## wz-GaN with a cation-site Fe concentration of 25%, zero stress, one Ga₃₆Fe₁₂N₄₈ special quasirandom structure (SQS), single-domain
HSE results
remark: not checked against measurements; an electronic state is unsure
elastic constant C11: 336 GPa
elastic constant C12: 138 GPa
elastic constant C13: 112 GPa
elastic constant C33: 356 GPa
elastic constant C44: 88 GPa

## freestanding HfO₂ membrane with (100) faces and 8 cation layers, derived from the tetragonal P42/nmc polymorph, Miller indices based on a 3.6 × 3.6 × 5.2 Å unit cell, each surface carrying 3 extra O in peroxide form per 37 Å² cell
one-shot HSE06 on r2SCAN+rVV10 orbitals and geometries results
remark: not checked against measurements
E_rel of the parent crystal (reference: bulk monoclinic P21/c): 155.5 meV per cation

## Pd monomer at a close-packed step on W(110)
transition-state theory on r2SCAN+rVV10 results
remark: this method missed its lab check on barriers; the slab's magnetism may be an artefact
on-terrace surface-diffusion hopping rate per path at 25 °C: 1600 s⁻¹
on-terrace surface-diffusion hopping rate per path at 100 °C: 97000 s⁻¹
on-terrace surface-diffusion hopping rate per path at 250 °C: 1e+07 s⁻¹
on-terrace surface-diffusion hopping rate per path at 400 °C: 1.4e+08 s⁻¹

## GaInZnO₄ (R3m, No. 160), B_{Ga}, ordered structure, charge state +2, off-center B, free-carrier scattering neglected, defect concentration 1 × 10²⁰ cm⁻³
r2SCAN + T-matrix and Boltzmann transport results
remark: this method missed its lab check on dopants that give free carriers; the defect's scattering is probably a little low; the real, disordered material conducts heat much less well
average inverse relaxation time for phonon-defect scattering at 0.5 THz: 0.098 ns⁻¹
average inverse relaxation time for phonon-defect scattering at 1 THz: 1.5 ns⁻¹
average inverse relaxation time for phonon-defect scattering at 1.5 THz: 9.0 ns⁻¹
average inverse relaxation time for phonon-defect scattering at 2 THz: 38 ns⁻¹
average inverse relaxation time for phonon-defect scattering at 3 THz: 92 ns⁻¹
average inverse relaxation time for phonon-defect scattering at 4 THz: 98 ns⁻¹